DFT (r2SCAN) gives N on C's site next to a vacancy of Si in 4H-SiC in P63mc (4H polytype, charge -3, on the Si site with 4 C at 1.88 to 1.89 Å and the C site with 4 Si at 1.88 to 1.90 Å) (remark: such values missed their lab check; the frozen core may make Si's shifts 10 to 20% too large) a mean Si 2p BE shift vs. defect-free bulk in the initial-state approximation (2 atoms 2.2 Å from the defect centre, lower-valued of 2 groups at this distance) of -0.73 eV, an initial-state chemical shift of the silicon 2p binding energy, referenced to the perfect lattice, for the atom with the higher value of 2 distinct kinds lying 2.2 Å from the centre of the defect of -0.69 eV, an initial-state Si 2p BE shift vs. pristine bulk (3-atom average, 3.2 Å from defect center, 3rd highest value of 3 site types there) of -1.56 eV, an initial-state chemical shift of the silicon 2p binding energy with respect to the defect-free host, averaged over 2 atoms 3.2 Å from the defect centre (2nd of 3 environments at that distance in descending order of value) of -1.50 eV, an initial-state Si 2p core-level binding-energy shift relative to the perfect crystal (single atom 3.2 Å from the defect center, highest value among 3 inequivalent sites at that distance) of -1.46 eV and an initial-state EB(defective) − EB(pristine) for Si 2p, averaged over 2 atoms 4.0 Å from the defect center of -1.52 eV. r2SCAN ΔSCF gives an Al atom (bonded to 1 O at 1.85 Å and 7 Ti at 2.85 to 3.22 Å; in the electrode's outer plane) in a stack of non-crystalline HfO2 confined between the (001) faces of two Ti3AlC electrodes (remark: atoms' shifts narrowly missed their lab check; one small model of the interface; the stack's own moments are left out) an Al 2p core-electron binding energy (CEBE) from the Fermi level, with one-line calibration to experiment of 72.88 eV. TASK predicts that an O vacancy with 2 neighboring O replaced by 2 N, near the a-Al2O3/a-InGaZnO4 interface (at a depth of 1.5 Å in amorphous InGaZnO4 from interface 1) (remark: one site in one model; one charge is only metastable; the glass itself may hold the carrier; the defect moves or rebonds away from this site; the same calculation in HSE06 missed its lab check) has a thermodynamic transition level ε(+4/+3) relative to the valence band maximum of amorphous InGaZnO4 of -0.16 eV. r2SCAN-D4//ωB97X-D3(BJ) gives the gas-phase dissociative ionization e⁻ + MoMeF4 → MoF4 + CH3⁺ + 2 e⁻ (remark: not checked against measurements) a minimum energy thermochemically required for the reaction at 0 K of 12.09 eV. DD-PBE0 on HSE06 geometries gives nitrogen-site oxygen paired with a nitrogen monovacancy in 2H-aluminum nitride (charge +1, spin 1/2, about Cs symmetry, nucleus: Al with 2 N at 1.88 Å and 1 O at 1.99 Å, with the most spin) a ²⁷Al CQ of 15.5 MHz and a site spin magnetisation (Voronoi-cell integration) of 0.228 electrons. r2SCAN+rVV10//rev-vdW-DF2 gives surface-bound CH on the (111) facet of iridium (1.03 nm² of surface per periodic cell) a mean formation energy per adsorbate at 1.0 per nm², against CH4(g) and H2(g) of 0.41 eV, a mean formation energy per adsorbate at 3.9 per nm², against CH4(g) and H2(g) of 0.52 eV, a mean formation energy per adsorbate at 5.8 per nm², against CH4(g) and H2(g) of 0.61 eV, a mean formation energy per adsorbate at 7.8 per nm², against CH4(g) and H2(g) of 0.69 eV, a mean formation energy per adsorbate at 9.7 per nm², against CH4(g) and H2(g) of 0.78 eV and a mean formation energy per adsorbate at 11.6 per nm², against CH4(g) and H2(g) of 0.89 eV. r2SCAN+rVV10 predicts that a pseudomorphic Fe film on Os(0001) (remark: this method missed its lab check on wetting) has a layer 1 addition energy per atom, relative to the equilibrium bulk metal (negative: wets) of -0.01 eV, a per-atom energy of added monolayer 2 with the unstrained bulk metal as zero of -0.06 eV, a per-atom energy of added monolayer 3 with the unstrained bulk metal as zero of 0.16 eV, a formation energy of the first monolayer per unit area, from the bulk metal and the bare substrate of -0.02 J/m^2, a per-atom atomization energy of the first adsorbed monolayer, to free atoms and the bare substrate of 4.89 eV and an E_buried − E_overlayer per film atom, for the first monolayer under the top substrate layer of 0.34 eV. rev-vdW-DF2 gives subsurface interstitial O under the Ru(0001) surface (the most weakly bound atom of an adsorbed layer of 5.2 O atoms/nm² (3 per cell), with the others left on the surface, most stable site up to 2.15 Å deep) a magnitude of the largest host-atom displacement from all O in the simulation cell of 0.78 Å and a total strain energy of the substrate in the simulation cell, arising from all its O atoms of 2.64 eV. transition-state theory on ωB97M-V//r2SCAN+rVV10 gives the reaction C5H13O2Si* + H* → C3H8 + C2H6O2Si* at a full inhibitor layer of trimethoxy(propyl)silane (bound by Si(nPr)(OMe)3 + H* → SiC5H13O2* + CH4O; 2.8 per nm²) on amorphous SiO2 with 4.1 OH per 100 Å² of surface (cell footprint 1.45 nm²) (remark: r2SCAN+rVV10 missed its lab check on layers' densities and losses; a higher saddle may lie on the way; one patch of a glass that a learned potential made; the slab has a lower form) an Ea(forward, 250 °C) in the Arrhenius rate law of 2.68 eV, a lg(k_forward/s⁻¹) at 250 °C of -13.3 and a log10 kr (reverse reaction, kr in s⁻¹) at 250 °C of -22.0. scalar-relativistic CCSD(T) predicts that the tin–barium neutral-atom pair in isolation (b = 0 trajectory on the lowest electronic state found, as a function of relative translational energy) (remark: not checked against measurements) has a closest-approach distance at 1 eV of 2.419 Å, a closest-approach distance at 3 eV of 2.216 Å, a closest-approach distance at 10 eV of 1.932 Å, a closest-approach distance at 30 eV of 1.637 Å, a closest-approach distance at 100 eV of 1.297 Å and a closest-approach distance at 300 eV of 1.015 Å. PBEsol on r2SCAN geometries predicts that an extra K atom in amorphous CaMgSi2O6 (charge 0, mean over cells) (remark: not checked against measurements; a learned potential made the glass; charge or spin leaves the guest in some cells) has a diffusion barrier for 10 Å of travel starting at the global-minimum site of 2.15 eV. r2SCAN-D4//ωB97X-D3(BJ) predicts that the gas-phase ion-pair formation e⁻ + IrCp(CO)(N2) → IrCp(N2)⁻ + CO⁺ + e⁻ (remark: not checked against measurements) has a minimum energy thermochemically required for the reaction at 0 K of 15.45 eV. transition-state theory on rev-vdW-DF2//r2SCAN+rVV10 predicts that dichlorobis(cyclopentadienyl)hafnium adsorbed on amorphous HfO2 with 6.7 OH per 100 Å² of surface (cell footprint 1.19 nm²) (remark: not checked against measurements; one patch of a glass that a learned potential made) has an Arrhenius activation energy of molecular desorption at 250 °C of 1.06 eV, a log10 of the rate constant for non-dissociative desorption in s⁻¹ at 150 °C of 5.0, a log10 of the rate constant for non-dissociative desorption in s⁻¹ at 250 °C of 7.4, a log10 of the rate constant for non-dissociative desorption in s⁻¹ at 350 °C of 9.0 and a log10 of the rate constant for non-dissociative desorption in s⁻¹ at 450 °C of 10.2. LAK on r2SCAN geometries predicts that a Ga atom (bonded to 4 O; 3.05 Å from the defect) at an O vacancy holding one H (charge +1; as H on metal; the missing O was bonded to 3 Ga and 1 Zn; nearest metals Ga at 2.1 Å, Zn at 2.2 Å, Ga at 2.4 Å, Ga at 2.5 Å and Ga at 3.1 Å) in InGaZnO4 (amorphous, low density, 5.53 g/cm³) (remark: such values missed their lab check; a learned potential made the glass; the structure isn't a minimum in HSE06) has a ⁷¹Ga quadrupole coupling C_Q (eQV_zz/h) of 14.8 MHz. transition-state theory on r2SCAN+rVV10 predicts that the reaction Ru(chd)(CO)2* + H2 → Ru(chd)(CO)2(H2) (which leaves the surface) on amorphous Si3N4 with 4.3 NH2 and 4.3 NH per nm², carrying the product of Ru(chd)(CO)3 → Ru(chd)(CO)2* + CO (1.16 nm² supercell, gas pressure 10 Pa) (remark: not checked against measurements; its edge-sharing tetrahedra may be unusually reactive; one patch of a glass that a learned potential made; the slab has a lower form) has an Arrhenius activation energy for reaction from the adsorbed state (250 °C) of 0.84 eV, a log10 of the frequency factor for reaction of the adsorbed molecule in s⁻¹ at 250 °C of 12.4, a common logarithm of the forward reaction rate coefficient (per second, from the adsorbed state) at 250 °C of 4.3, a log10 kr (reverse reaction, kr in s⁻¹) at 250 °C of 8.6, an Arrhenius activation energy of the gaseous product's desorption step, 250 °C of 0.56 eV and a log10(A_des / s⁻¹) for the gaseous product at 250 °C of 17.7. ωB97M-V/SMD//B3LYP-D4 gives the aqueous oxidation of the Si-H bond of Si(OSiH3)(SiH3)(OH)-H (a cluster model of silicon with oxygen) by HO2⁻ (3 further explicit waters, etchant at 1 mol/L, multistep oxidation) (remark: this method missed its lab check; probably too high, as this functional overestimates saddles with a long O-O bond) an electronic energy of the second transition state relative to the separated reactants (H-O forms, Si-H breaks and O-O breaks) of -14.1 kJ/mol. r2SCAN-D4//ωB97X-D3(BJ) predicts that the gas-phase dissociative electron attachment e⁻ + S(OH)2 → S(OH)⁻ + OH (remark: not checked against measurements) has a minimum energy thermochemically required for the reaction at 0 K of 1.56 eV. HSE06//r2SCAN+rVV10 predicts that the removal of one surface atom as SiF4(g) on initially bare Si0.5Ge0.5(100), with buckled dimers (p(2×2)), after adsorbing 16.3 F per nm² (simulation cell with a 1.23 nm² cross-section parallel to the surface) (remark: not checked against measurements; a rebuilt layer, which a real surface needn't reach; an upper bound; one random arrangement of the alloy) has an E_removal (easiest site found, any ligands from the surface) of 0.62 eV. LAK on r2SCAN geometries gives an O atom (bonded to 1 In and 2 Zn; 3.34 Å from the defect) at an O vacancy (charge 0; the missing O was bonded to 1 In, 1 Ga and 1 Zn; nearest metals Ga at 1.5 Å, Zn at 1.6 Å, In at 2.2 Å, Zn at 3.3 Å and Zn at 3.4 Å) in amorphous In-Ga-Zn-O (In:Ga:Zn = 2:1:2) (remark: such values missed their lab check; a learned potential made the glass) a ¹⁷O quadrupole coupling C_Q (eQV_zz/h) of 3.17 MHz. hybrid DFT (HSE06) gives an O vacancy with added NH near the interface of amorphous HfO2 on amorphous In2O3 (at a depth of 2.4 Å in amorphous In2O3 from interface 1) (remark: one site in one model; the glass itself may hold the carrier; the passivant doesn't stay bonded at the defect; includes a wider rearrangement of the stack; its depth differs with its charge; this method missed its lab check) a thermodynamic transition level ε(+4/+3) relative to the valence band maximum of amorphous In2O3 of 1.39 eV, a thermodynamic transition level ε(+3/+2) relative to the valence band maximum of amorphous In2O3 of 1.74 eV and a thermodynamic transition level ε(+2/0) relative to the valence band maximum of amorphous In2O3 of 1.80 eV. HSE06 band edges on the r2SCAN+rVV10 line-up gives a w-AlN(0001) capacitor (Rh(001) electrodes, shorted, V = 0) (film thickness 8 cation planes, face-centered cubic rhodium strained in-plane to match the film, atomically sharp interfaces, single-domain state) (remark: this method missed its lab check) an EC − EF at the interface that the polarisation points away from of 3.39 eV, a Φn (P pointing toward the interface) of 3.33 eV, a hole SBH at the interface on the tail side of the polarization vector of 2.28 eV and a hole injection barrier at the electrode to which the polarization points of 2.34 eV. HSE06 (relaxed in HSE06) gives Cl on O's site in amorphous Ga2O3 (at an O site originally bonded to Ga at 1.86 Å, Ga at 1.86 Å, Ga at 1.91 Å, Fermi level at the conduction band minimum, against ½Cl2 and ½O2) (remark: a learned potential made the glass; not checked against measurements; one site in one model) a defect formation energy E^f[X^q] for q = +1 of 3.81 eV. PBEsol (partly with r2SCAN force constants) + T-matrix and Boltzmann transport predicts that beryllium-site phosphorus in bromellite (beryllium oxide) (defects of charge +3 at 1 × 10²⁰ cm⁻³, no scattering by free electrons or holes) (remark: the same calculation in r2SCAN missed its lab check on dopants that give free carriers; the defect's scattering is probably a little low; from a small supercell, whose images affect the defect strongly; the force constants are rough) has a κL (⊥ c, 300 K) of 151 W m⁻¹ K⁻¹ and a κL ∥ c at 300 K of 151 W m⁻¹ K⁻¹. harmonic transition-state theory on r2SCAN+rVV10//rev-vdW-DF2 predicts that the reaction cyclo[CH(CH2CH3)CH2CH2CH2CH2]* → cyclo[C(CH2CH3)CH2CH2CH2CH2]* + H* on Rh(111) (remark: the same calculation in rev-vdW-DF2 missed its lab check on barriers; the slab's lower magnetic state isn't used) has a log10 k_fwd (s⁻¹) at 200 °C of 5.3, a log10 k_fwd (s⁻¹) at 300 °C of 6.5, a log10 k_fwd (s⁻¹) at 400 °C of 7.4, a log10 of the reverse rate constant in s⁻¹ at 300 °C, per site at unit coverages of 6.5 and a log10 of the reaction probability per incident gas molecule at 300 °C of -0.5.